DFT results

[rev-vdW-DF2] NbWSe2Te2 (P3m1), neutral W vacancy, 24-atom cell: electronic density of states near the Fermi level (within about 0.4 eV) = 0.675 states/eV per atom
[DFT-LDA] hcp Li, W substitutional (WLi), sublattice concentration 1/48: electronic density of states near the Fermi level (within about 0.4 eV) = 0.504 states/eV per atom
[r2SCAN meta-GGA] MoN (P63/mmc): electronic density of states near the Fermi level (within about 0.4 eV) = 0.385 states/eV per atom
[r2SCAN meta-GGA] Zr2CoNiSi4 (Pm), Zr-site Hf (HfZr) (next to 2 Ni, 7 Si and 4 Zr), 25% Hf doping: electronic density of states near the Fermi level (within about 0.4 eV) = 0.359 states/eV per atom
[DFT (PBEsol)] Zr5TiN6 (Pmmm), Hf substituting for Zr (site 1 of 3), 1 in 10: electronic density of states near the Fermi level (within about 0.4 eV) = 0.346 states/eV per atom
[DFT (PBEsol)] Cu3Ag (P4/mmm), Cu-site Au (AuCu) (site 1 of 2), 4.17% Au-doped, under -2% (001) epitaxial strain: electronic density of states near the Fermi level (within about 0.4 eV) = 0.283 states/eV per atom
[optB86b-vdW] L10 PdPt (P4/mmm), neutral Pt-on-Pd antisite, 32-atom cell (remark: doubtful): electronic density of states near the Fermi level (within about 0.4 eV) = 1.548 states/eV per atom
[DFT (PBEsol)] TiMoCoAl5 (P4/mmm): electronic density of states near the Fermi level (within about 0.4 eV) = 0.745 states/eV per atom
[DFT (PBE)] BaPt5 (P6/mmm), Pt-site Zn (ZnPt) (6-fold site), 10% Zn doping (remark: doubtful: the average over energy may be far from the value at the Fermi level itself, and can even change the other way): electronic density of states near the Fermi level (within about 0.4 eV) = 0.660 states/eV per atom
[DFT (PBE)] Ge2SiC (Cm), Ge-site Ga (GaGe) (next to 3 C and 1 Ge), 6.25% Ga doping: electronic density of states near the Fermi level (within about 0.4 eV) = 0.180 states/eV per atom
[r2SCAN meta-GGA] InGaAlBSb4 (Cm), Ga-site Ge (GeGa), sublattice concentration 1/4: electronic density of states near the Fermi level (within about 0.4 eV) = 0.117 states/eV per atom
[DFT (PBEsol)] NiAs-type BiNi (P63/mmc): electronic density of states near the Fermi level (within about 0.4 eV) = 0.626 states/eV per atom